aqueous cleavage of the Si-O bond of Si(OH)-O at a bridgehead of the cage Si(OSiH2O)3SiH (a cluster model of SiO2) by OH⁻, microsolvated by 3 extra waters, 1 mol/L etchant, associative route by ωB97M-V/SMD//B3LYP-D4 (remark: this method missed its lab check) -> Gibbs energy of activation at 25 °C taken as the largest increase from the reactants or any preceding minimum 63.3 kJ mol⁻¹, log₁₀(k_TST/s⁻¹) per bond (25 °C, [etchant] = 1 M) 1.7, Eyring log(k2/M⁻¹ s⁻¹) per bond at 25 °C and infinite dilution 4.8
β-Si3N4(0001) with mixed OH/NH termination (6.0 and 6.0 groups per nm², respectively), reaction O-H* + MoO2Cl2 → O-MoO2Cl* + HCl at a full inhibitor layer of (dimethylamino)trimethylsilane (bound by SiMe3(NMe2) + H* → SiC3H9* + C2H7N; 2.0 per nm²), less one molecule per cell,, surface cell area 1.50 nm² by r2SCAN+rVV10 (remark: not checked against measurements; the slab has a lower form) -> ETS − E(separated reactants) -0.04 eV, surface reaction barrier starting from the adsorbed state 0.72 eV, energy of the adsorbed products relative to the separated reactants -0.36 eV, overall reaction energy, separated reactants to separated products -0.07 eV
gaseous Zr(CH2tBu)Cl3, name: trichloro(neopentyl)zirconium by ωB97M-V//ωB97X-D3(BJ) -> energy of the rearranged cation relative to the cation at the neutral geometry -0.88 eV, change in anion energy upon geometry optimization from the neutral structure -0.51 eV
AlHCl2(a) → AlCl2(a) + H(a) on the Al-terminated (100) face of RuAl by r2SCAN+rVV10//rev-vdW-DF2 (remark: the same calculation in rev-vdW-DF2 missed its lab check) -> activation barrier relative to the adsorbed reactant 1.37 eV, Ea,app (from the gas-phase reactant) -1.38 eV
amorphous multicomponent oxide with In, Ga and Zn cations in a mole ratio of 2:1:1, O atom (bonded to 1 In and 2 Ga at 1.85 to 2.24 Å), pristine, quenched model 2 by r2SCAN with semicore states (remark: such values missed their lab check; a learned potential made the glass) -> ¹⁷O quadrupolar coupling constant C_Q 4.58 MHz
InGaZnO4 (space group P2/m), Cr on Ga's site, Ga and Zn ordered in rows, charge +2, spin 1/2, about Cs symmetry, nucleus: Ga with 5 O at 1.86 to 2.10 Å, 3.33 Å from the atom with the most spin, mean of 2 alike by PBEsol on HSE06 geometries (remark: the isotropic part lacks core polarization) -> isotropic hf interaction constant a of ⁶⁹Ga 3.64 MHz, anisotropic part (A∥ − a_iso)/2 of the ⁶⁹Ga hyperfine interaction 0.33 MHz
wurtzite BeO (space group P63mc), Cu on Be's site by hybrid DFT (HSE06) (remark: less sure for a partly filled d or f shell; a charge may not be stable; the host's gap may be too narrow; this method missed its lab check) -> trap level Et − Ev (3-/-) 9.28 eV, trap depth Ec − Et (3-/-) 0.28 eV
CaCuIn2 (space group Cmcm), r2SCAN structure, axes a < c < b by r2SCAN+SOC + Boltzmann transport with a constant mean free path (remark: not checked against measurements) -> transverse orbital magnetoresistance ratio averaged over three axes for field times mean free path of 100 T nm 1.5 %, transverse orbital magnetoresistance ratio averaged over three axes for field times mean free path of 1000 T nm 39 %, orbital contribution to the longitudinal magnetoresistance at Bλ = 100 T nm, averaged over x, y and z 0.49 %, orbital contribution to the longitudinal magnetoresistance at Bλ = 1000 T nm, averaged over x, y and z 11 %
rupture of the silicon–carbon bond of the low-k organosilicate model compound Si(OH)3-CH3 by HF in an aqueous medium, microsolvated by 3 extra waters, 1 mol/L etchant, associative route by ωB97M-V/SMD//B3LYP-D4 (remark: this method missed its lab check; the change with temperature is unreliable) -> Gibbs energy of activation at 80 °C taken as the largest increase from the reactants or any preceding minimum 171.4 kJ mol⁻¹, log₁₀(k_TST/s⁻¹) per bond (80 °C, [etchant] = 1 M) -12.5
2D GeS (monolayer, SnS prototype), +2% biaxial strain, nonpolar reference structure in the polar cell by DFT-LDA (remark: not checked against measurements) -> E_tot w.r.t. the polar form 123.70 meV per 4-atom cell
amorphous In-Ga-Zn oxide (In:Ga:Zn = 1:4:1), O atom (neighbours Ga at 1.93 Å (which has 5 O), Ga at 1.96 Å (3 O), In at 2.19 Å (5 O); 2.74 Å from the defect) at an O vacancy holding two H (charge +1; as H2; the missing O was bonded to 3 Ga; nearest metals Ga at 1.9 Å, Ga at 2.4 Å, Ga at 2.8 Å, Ga at 3.0 Å and Ga at 3.2 Å) by LAK on r2SCAN geometries (remark: a learned potential made the glass; this form is never the stable one in HSE06) -> spin-up minus spin-down s-electron count in the atomic PAW sphere 0.007 electrons, p contribution to the atom's net spin in its projector augmented-wave (PAW) sphere 0.052 electrons
W monomer on a monolayer of Pt strained pseudomorphically to Ru(0001) by transition-state theory on RPBE (remark: not checked against measurements; the added element's arrangement is assumed; the prefactor is assumed, and may be tenfold off) -> surface exchange rate per path for the adatom at 25 °C 0.22 s⁻¹, surface exchange rate per path for the adatom at 100 °C 140 s⁻¹, surface exchange rate per path for the adatom at 250 °C 230000 s⁻¹, surface exchange rate per path for the adatom at 400 °C 1.5e+07 s⁻¹
amorphous In-Ga-O with In:Ga = 1:2, Ga atom (bonded to 5 O at 1.83 to 2.00 Å), pristine, quenched model 1 by LAK on r2SCAN geometries (remark: such values missed their lab check; a learned potential made the glass) -> ⁷¹Ga quadrupolar coupling constant C_Q -17.8 MHz
sandwich of m-phase HfO2(010) between tungsten (110) slabs (oxygen content raised by 5.6 atoms per nm²), Hf atom (bonded to 7 O at 2.00 to 2.30 Å; bonded to the added O; 2.7 Å into the monoclinic HfO2(010) from the electrode's outer plane) at interstitial O (1.5 Å into the monoclinic HfO2(010) from the electrode's outer plane) in a stack by LAK ΔSCF on r2SCAN geometries (remark: atoms' shifts narrowly missed their lab check; one small model of the interface; without the defect, a final state screened by an electron from the metal, up to 1 eV under the poorly screened one; a final state screened by an electron from the metal, up to 1 eV under the poorly screened one; the frozen core made Hf's shifts 21% too large in test molecules) -> Hf 4f BE shift vs. the same atom without the defect 0.02 eV
anatase polymorph of TiO2 with 4 In and 4 Ta incorporated substitutionally at Ti sites for every 8 formula units, lowest-energy config. found, stress = 0, SG P2/c, ideal anatase axes, a ≤ b by DFT (PBEsol) (remark: the same calculation in PBEsol on the r2SCAN+rVV10 structure missed its lab check) -> optical dielectric constant along the a axis 4.38, high-frequency dielectric constant along b 4.38, clamped-ion dielectric constant in the c direction 4.40
interstitial oxygen near the interface between amorphous SiO2 and the underlying amorphous InGaZnO4, 3.2 Å into the amorphous InGaZnO4 from interface 2, bonded to 2 In + 1 O at charge +1, bonded to 3 In + 1 Zn at charge -2, Fermi level at the VBM of amorphous InGaZnO4, against O2 molecules by hybrid DFT (HSE06) (remark: one site in one model; not checked against measurements) -> formation energy of the -1 charge state 3.68 eV, formation energy of the -2 charge state 5.27 eV
Si(100)-(2×1), with one Br on each dimer atom, etch step Br2(g) → Br (near the surface, with no covalent bond to it) + Br (on its neighbour Si), with none of the surface's bonds parted, where Br isn't free, but shares its unpaired electron with Br, 2.9 Å away (the first reaction of Br2 near the Si-Si back bond of (*Si)2(*SiBr)SiBr), 1.18 nm² cell by transition-state theory on RPBE//r2SCAN+rVV10 (remark: r2SCAN+rVV10 missed its lab check on barriers; a higher saddle may lie on the way; a lower path may exist; a spin crossing wasn't calculated; a structure isn't fully relaxed; another bond may react more easily; the saddle may be that of another motion) -> log10 of the rate in s⁻¹ at which a free site reacts over the barrier with the gas at 1 Torr, 25 °C -36.0, log10 of the rate in s⁻¹ at which a free site reacts over the barrier with the gas at 1 Torr, 250 °C -19.4, log10 of the rate in s⁻¹ at which a free site reacts over the barrier with the gas at 1 Torr, 600 °C -10.3
amorphous HfO2 with 6.7 OH per nm², reaction [C6H6N]* + HfI4 → I* + [C6H6N]HfI3 at a full inhibitor layer of aniline (bound by aniline + OH* → C6H6N* + H2O; 4.2 per nm²), 1.19 nm² cell by optB88-vdW//r2SCAN+rVV10 (remark: not checked against measurements; one patch of a glass that a learned potential made) -> energy of the adsorbed products relative to the separated reactants -0.51 eV, overall reaction energy, separated reactants to separated products 0.50 eV
gaseous MoO2(OMe), name: methoxodioxomolybdenum by ωB97X-D3(BJ) -> zero-point vibrational energy (ZPVE) 1.308 eV, harmonic wavenumber of the lowest-frequency vibration 56 cm-1, highest harmonic vibrational frequency 3141 cm-1
gas-phase dissociative electron attachment e⁻ + APTES → CH3CH2OSi(CH2CH2CH2)(OCH2CH3)2 + NH2⁻, parent molecule: (3-aminopropyl)triethoxysilane by ωB97M-V//ωB97X-D3(BJ) (remark: not checked against measurements) -> Eth (thermochemical, 0 K) 2.99 eV
CH3NH2 adsorbed on Si-terminated TiSi(210) (axes b < c < a) by RPBE//rev-vdW-DF2 (remark: the same calculation in rev-vdW-DF2 missed its lab check) -> ΔE_ads (negative for stable adsorption) -0.79 eV, E_form (ref. CH4(g), NH3(g), H2(g)) 0.37 eV
Ru atom dissolved interstitially in amorphous Si2N2O, q = 0, cell-to-cell mean by DFT (r2SCAN) (remark: a learned potential made the glass) -> atoms-in-molecules charge of Ru at the migration TS 0.07 e, total magnetic moment at the transition state of migration 1.3 μ_B, d_min(Ru–X), X = any atom, migration saddle point 2.13 Å, glass strain energy at the top of the migration barrier 2.13 eV
layered hexagonal (held flat) AlN with Mg on 25% of the cation sites and Ta on 12.5% of the cation sites, clamped to the wurtzite phase's (0001) plane at 0% biaxial strain, one quasi-random Al30Mg12Ta6N48 cell by DFT (r2SCAN) (remark: not checked against measurements) -> a-axis lattice constant 3.221 Å, lattice constant c 4.481 Å
the gas-phase dissociation Si2HCl5⁺ → Si(SiCl3)Cl2 + H⁺, parent molecule: pentachlorodisilane by ωB97M-V//ωB97X-D3(BJ) (remark: not checked against measurements) -> energy of dissociation at 0 K 7.50 eV
Si substituting for Ir at the metastable form of the coincidence interface of IrAl(110) with O-terminated α-quartz SiO2(0001), A = 1.27 nm² per solute, coincidence lattice of 10:6 surface meshes, azimuthal rotation 0°, SiO2 strained by 1.4% and -0.6% by DFT (PBEsol) (remark: not checked against measurements; an idealized interface, with no sites tried inside the SiO2; the partner has distorted; the clean interface may be only metastable) -> energy of the solute at its most stable segregation site minus that on a substitutional site in bulk IrAl -5.70 eV
F-transfer step from adsorbed CF3 to the Ir(111) surface, CF3* → CF2* + F* by harmonic transition-state theory on r2SCAN+rVV10//rev-vdW-DF2 (remark: the same calculation in rev-vdW-DF2 missed its lab check on barriers) -> log10 kf(200 °C) in s⁻¹ 9.6, log10 kf(300 °C) in s⁻¹ 10.1, log10 kf(400 °C) in s⁻¹ 10.4, log10 of the reverse reaction rate per site in s⁻¹ at unit coverages and 300 °C 11.0
bare W(100), one impact of a neutral 15 eV He atom, incident along the normal, on a line that passes 1.08 Å from W at the top and 1.44 Å from W 1.5 Å below the top, slab at 0 K, depths below the host's highest atom, negative above it by r2SCAN molecular dynamics (remark: one trajectory, not a mean) -> slab KE at t = 16.4 fs 0.23 eV, slab KE at t = 19.9 fs 0.41 eV, slab KE at t = 28.6 fs 1.53 eV, slab KE at t = 32.7 fs 2.25 eV, slab KE at t = 41.2 fs 2.17 eV, slab KE at t = 46.5 fs 1.97 eV
dissociative ionization of gaseous Mo(C4H6)(CO) by electron impact to give Mo(C4H6) + CO⁺ + 2 e⁻, ligand: butadiene by B2GP-PLYP-D3(BJ)//ωB97X-D3(BJ) (remark: not checked against measurements; a ground state's spin is unsure) -> Eth (thermochemical, 0 K) 16.41 eV
gaseous Si(NHtBu)(OMe)3 by PBE0-D3(BJ) -> molecular dipole 1.01 D, energy of the highest occupied molecular orbital -6.86 eV, theoretical HOMO-LUMO energy gap 6.61 eV, ZPVE 703.3 kJ mol⁻¹, standard molar entropy S°_m(298 K) 554 J/(mol K), harmonic vibrational frequency of the most intense IR band 1147 cm-1
isolated H⁰–Co⁰ atom pair, collision treated classically, repulsive wall only, lowest state found, as a function of relative translational energy by scalar-relativistic LDA (remark: not checked against measurements) -> momentum-transport cross section for collisions at 100 eV 0.721 Å², momentum-transport cross section for collisions at 300 eV 0.344 Å², momentum-transport cross section for collisions at 1000 eV 0.122 Å², momentum-transport cross section for collisions at 3000 eV 0.0357 Å²
cerium-doped tetragonal-phase HfO2 (P42/nmc), doping level 25% of cation sites, zero stress, one Hf24Ce8O64 special quasirandom structure (SQS) by hybrid DFT (HSE06) (remark: the same calculation in r2SCAN+rVV10 missed its lab check; the tetragonal cell is distorted, and is tetragonal only on average; the cell is held, and may deform if free; linear only in small fields; functionals disagree widely) -> mean static dielectric constant at fixed strain 44.5, minimum principal static dielectric constant (clamped, constant strain) 22.3, intermediate principal value of the clamped static dielectric tensor 39.1, largest principal static dielectric constant at fixed strain 72.0
amorphous In-Ga oxide (In:Ga = 1:1), O atom (bonded to 2 In and 1 Ga at 1.79 to 2.11 Å), defect-free, quenched sample 2 by HSE06 on r2SCAN geometries (remark: such values missed their lab check; a learned potential made the glass) -> ¹⁷O quadrupolar coupling constant C_Q 4.74 MHz